Simulation summary

With r²SCAN, we obtain for Al2Pt7CaSr2 in R-3m a bulk modulus of 129 GPa.
Calculations on lanthanum tantalum oxynitride in Pmc21 with r²SCAN yield a bulk modulus of 179 GPa.
Calculations on WTa12O33 in C2 with r²SCAN yield a bulk modulus of 190 GPa.
Calculations on NiCu7 in Fm-3m with r²SCAN yield a bulk modulus of 172 GPa.
With r²SCAN+rVV10, we obtain for C14H28N4O18S2V2 in P-1 a bulk modulus of 24 GPa.
Calculations on W3O8 in Cmmm with r²SCAN+U yield a bulk modulus of 290 GPa.
With r²SCAN, we obtain for PtSn2 in Pnnm a bulk modulus of 88 GPa.
With r²SCAN, we obtain for Ba7Ga10 in R-3m a bulk modulus of 33 GPa.